gas-phase reaction WCl4(NMe2)2 → WCl3(NMe2)2 + Cl; a collision-limit estimate on ωB97M(2)//PBE0-D3(BJ) (remark: not checked against measurements); common logarithm of an upper bound on the high-pressure-limit rate constant in s⁻¹ at 400 °C -2.4
gas-phase reaction IrBr4 → IrBr3 + Br; a collision-limit estimate on CCSD(T)//PBE0-D3(BJ) (remark: not checked against measurements; a ground state's spin is unsure; the program warned about an electronic state); common logarithm of an upper bound on the high-pressure-limit rate constant in s⁻¹ at 200 °C -2.6; common logarithm of an upper bound on the high-pressure-limit rate constant in s⁻¹ at 300 °C 0.7; common logarithm of an upper bound on the high-pressure-limit rate constant in s⁻¹ at 400 °C 3.1
gas-phase reaction Ru(CO)4(PH3) → Ru(CO)3(PH3) + CO; a collision-limit estimate on r²SCAN-D4//PBE0-D3(BJ) (remark: not checked against measurements); common logarithm of an upper bound on the high-pressure-limit rate constant in s⁻¹ at 200 °C 1.8
gas-phase reaction TaF5(NH3) → TaF5 + NH3; a collision-limit estimate on PBE0-D3(BJ) (remark: not checked against measurements); common logarithm of an upper bound on the high-pressure-limit rate constant in s⁻¹ at 200 °C 3.3; common logarithm of an upper bound on the high-pressure-limit rate constant in s⁻¹ at 300 °C 5.6; common logarithm of an upper bound on the high-pressure-limit rate constant in s⁻¹ at 400 °C 7.2
gas-phase reaction [GaH2(NMe2)]2 → 2 GaH2(NMe2); a collision-limit estimate on r²SCAN-D4//PBE0-D3(BJ) (remark: not checked against measurements); common logarithm of an upper bound on the high-pressure-limit rate constant in s⁻¹ at 200 °C -0.7; common logarithm of an upper bound on the high-pressure-limit rate constant in s⁻¹ at 300 °C 2.8
gas-phase reaction W(CO)5(PF3) → W(CO)4(PF3) + CO; a collision-limit estimate on PBE0-D3(BJ) (remark: not checked against measurements); common logarithm of an upper bound on the high-pressure-limit rate constant in s⁻¹ at 200 °C -4.1; common logarithm of an upper bound on the high-pressure-limit rate constant in s⁻¹ at 300 °C -0.2; common logarithm of an upper bound on the high-pressure-limit rate constant in s⁻¹ at 400 °C 2.6
gas-phase reaction [Mg(Me-amd)2]2 → 2 Mg(Me-amd)2, Me-amd: N,N'-dimethylacetamidinato; a collision-limit estimate on r²SCAN-D4//PBE0-D3(BJ) (remark: not checked against measurements); common logarithm of an upper bound on the high-pressure-limit rate constant in s⁻¹ at 200 °C 5.2; common logarithm of an upper bound on the high-pressure-limit rate constant in s⁻¹ at 300 °C 7.7; common logarithm of an upper bound on the high-pressure-limit rate constant in s⁻¹ at 400 °C 9.4
gas-phase reaction MoCl5(PH3) → MoCl5 + PH3; a collision-limit estimate on PBE0-D3(BJ) (remark: not checked against measurements); common logarithm of an upper bound on the high-pressure-limit rate constant in s⁻¹ at 200 °C 10.1; common logarithm of an upper bound on the high-pressure-limit rate constant in s⁻¹ at 300 °C 11.4; common logarithm of an upper bound on the high-pressure-limit rate constant in s⁻¹ at 400 °C 12.3